First-principles data

| crystal | symmetry | system | method | remark | total energy minus that of the Cm configuration in which 33% of pairs are unlike [meV atom⁻¹] |
|---|---|---|---|---|---|
| Sn2S3Se | Cm | Cm order with 38% unlike pairs | MACE-MPA-0 (machine-learned potential) | doubtful: it includes the strain energy of another functional's geometry | -4.601 |
| AlGa3N4 | No. 8 | Cm order with 29% unlike pairs | GFN1-xTB (tight binding) | - | 3.369 |
| Sn4S5Se3 | Cm | Cm order with 54% unlike pairs | MACE-MPA-0 (machine-learned potential) | doubtful: it includes the strain energy of another functional's geometry | -2.609 |
| Zn3HgCdTe5 | No. 9 | - | DFT-PBE | doubtful: it includes the strain energy of another functional's geometry | 0.114 |
| SnSi3Ge4 | No. 8 | Cm order with 38% unlike pairs | DFT-PBE | - | -1.288 |
| ZnHgCd3Se5 | No. 9 | - | hybrid DFT (HSE06) | doubtful: it includes the strain energy of another functional's geometry | -3.223 |